Simulation summary

Task: estimate the HSE06 result for the (11-20) surface of In4PSb3 (R3m) (9.0 Å film).
Answer: electron affinity (EA) 3.70 eV

Q: What does PBEsol+DMFT give for Fe on the Cu site in chalcopyrite CuInSe2 (No. 122) (with 12.5% iron)?
A: The largest long-lived d-shell local moment in the paramagnetic state is 2.844 μB and the highest instantaneous on-site magnetic moment of the d electrons is 2.902 μB.

Task: estimate the optB88-vdW result for a neutral Al vacancy defect (next to 6 Al and 6 Zr) in HfZr3Al2C2 (No. 156) (32-atom supercell).
Answer: density of states within about 0.4 eV of the Fermi energy 0.451 states/eV per atom

Task: estimate the HSE06 result for a neutral Zn-on-Se antisite (next to 1 Cd and 3 Mg) in Mg2CdZn2Se5 (P1) (30-atom cell).
Answer: calculated width of the largest electronic gap close to E_F 0.951 eV, calculated HOMO-LUMO gap 0.000 eV and highest spin moment of any atom 0.271 μB